First-principles data

transition-state theory on r2SCAN+rVV10 predicts that the etch step (*O)2Si(OH)2 + HCOOH(g) → (*O)Si(OCHO)(OH)2 + *OH (HCOOH breaking the Si-O back bond) on low-quartz SiO2 (0001) surface covered with geminal silanols at 9.7 OH groups per nm² (1.44 nm² cell) (remark: this method missed its lab check on barriers) has a log base 10 of the number of barrier crossings per second per open site from the gas at 25 °C and 1 Torr of -26.3, a log base 10 of the number of barrier crossings per second per open site from the gas at 250 °C and 1 Torr of -15.0, a log base 10 of the number of barrier crossings per second per open site from the gas at 600 °C and 1 Torr of -8.9, a log10 of the forward rate constant (s⁻¹) at 25 °C, starting from the adsorbed reactant of -24.3, a log10 of the forward rate constant (s⁻¹) at 250 °C, starting from the adsorbed reactant of -9.0 and a log10 of the forward rate constant (s⁻¹) at 600 °C, starting from the adsorbed reactant of -0.8.

transition-state theory on rev-vdW-DF2//r2SCAN+rVV10 gives the etch step (*Si)2SiCl2 + Cl2(g) → (*Si)SiCl3 + *SiCl (Cl2 breaking the Si-Si back bond; once the site has reacted with 1 Cl2) on Si(100)-(2×1), with one Cl on each dimer atom (1.18 nm² cell) (remark: r2SCAN+rVV10 missed its lab check on barriers; a lower path may exist; includes the strain of a crowded layer) a log10 of the rate in s⁻¹ at which a free site reacts over the barrier with the gas at 1 Torr, 25 °C of -4.9, a log10 of the rate in s⁻¹ at which a free site reacts over the barrier with the gas at 1 Torr, 250 °C of -1.8, a log10 of the rate in s⁻¹ at which a free site reacts over the barrier with the gas at 1 Torr, 600 °C of -0.1, a base-10 logarithm of the forward rate constant in s⁻¹ at 25 °C, with the adsorbed state as the initial state of 2.0 and a base-10 logarithm of the forward rate constant in s⁻¹ at 250 °C, with the adsorbed state as the initial state of 6.1.

transition-state theory on rev-vdW-DF2//r2SCAN+rVV10 gives the reaction GeH4(g) + Cl* → GeH3* + HCl(g) (exchange with a surface group; the two bonds swap partners) at a surface Ge atom next to Si on Cl/Si(001)-(2×1) (2.36 nm² cell) (remark: not checked against measurements) a decadic logarithm of the rate per available site in 1/s, from the gas phase over the barrier, at 1 Torr and 400 °C of -6.8, a decadic logarithm of the rate per available site in 1/s, from the gas phase over the barrier, at 1 Torr and 600 °C of -4.5, a decadic logarithm of the rate per available site in 1/s, from the gas phase over the barrier, at 1 Torr and 800 °C of -3.0 and a decadic logarithm of the rate per available site in 1/s, from the gas phase over the barrier, at 1 Torr and 1000 °C of -1.9.